Simulation summary

When the Si interstitial (Si_i) in BN in F-43m (charge +2) is calculated with HSE06 (partly with r2SCAN force constants) + T-matrix (remark: not checked against measurements; the defect's scattering is probably a little low; a charged defect's resonance can depend on the cell's size; from a small supercell, whose images affect the defect strongly), the lowest frequency of resonant phonon scattering, identified from phase shifts, sharp or broad is 4.9 THz. We ran PBEsol (partly with r2SCAN force constants) + T-matrix on a vacancy on the O sublattice of ZnInGaO4 in R3m (ordered model, (3 Ga + 1 Zn)-coordinated O site, neutral) (remark: not checked against measurements; the real, disordered material conducts heat much less well; a lower structure may have been missed; this charge state may not be the stable one) and found that its lowest frequency of resonant phonon scattering, identified from phase shifts, sharp or broad is 3.5 THz. When the W interstitial (W_i) in zinc-blende BAs (neutral) is calculated with r2SCAN + T-matrix (remark: not checked against measurements; rough, as a distortion around the defect is nearly unstable), the lowest frequency of resonant phonon scattering, identified from phase shifts, sharp or broad is 2.8 THz. When a Sc-on-In substitution (ScIn) in bixbyite In2O3 in Ia-3 (C2-symmetric In site, charge +2) is calculated with HSE06 (partly with r2SCAN force constants) + T-matrix (remark: not checked against measurements; the defect's scattering is probably a little low; a charged defect's resonance can depend on the cell's size), the lowest frequency of resonant phonon scattering, identified from phase shifts, sharp or broad is 4.6 THz. When a La-on-In substitution (LaIn) in InP (neutral) is calculated with r2SCAN + T-matrix (remark: not checked against measurements), the lowest frequency of resonant phonon scattering, identified from phase shifts, sharp or broad is 1.2 THz. When a vacancy on the As sublattice of InAs (charge +1) is calculated with PBEsol (partly with r2SCAN force constants) + T-matrix (remark: not checked against measurements; the defect's scattering is probably a little low; a charged defect's resonance can depend on the cell's size; the host's gap nearly or wholly closes in this functional; a lower structure may have been missed; this charge state may not be the stable one), the lowest frequency of resonant phonon scattering, identified from phase shifts, sharp or broad is 0.94 THz. We ran r2SCAN + T-matrix on a Ti substitutional (TiC) in cubic diamond (C) (neutral) (remark: not checked against measurements) and found that its lowest frequency of resonant phonon scattering, identified from phase shifts, sharp or broad is 7.1 THz. We ran HSE06 (partly with r2SCAN force constants) + T-matrix on the Al interstitial (Al_i) in 4H-SiC in P63mc (4H polytype, charge +3) (remark: not checked against measurements; the defect's scattering is probably a little low; a charged defect's resonance can depend on the cell's size) and found that its lowest frequency of resonant phonon scattering, identified from phase shifts, sharp or broad is 8.8 THz.